With r2SCAN, we obtain for a Si dangling bond (backed by two Si and one Ge, a model of the Pb1 centre) near the interface of SiO2 on Si0.5Ge0.5(001) strained to Si (1.0 Å into the Si0.5Ge0.5 from interface 1, total charge +1, reaction: Si-H + H in a bond of the channel → bare Si + H2) (remark: one path at one site in one model; the same calculation in HSE06 missed its lab check) an energy of the transition state relative to the neutral dangling bond alone, H2 in the gas and a hole at the valence edge of Si0.5Ge0.5 of 1.26 eV.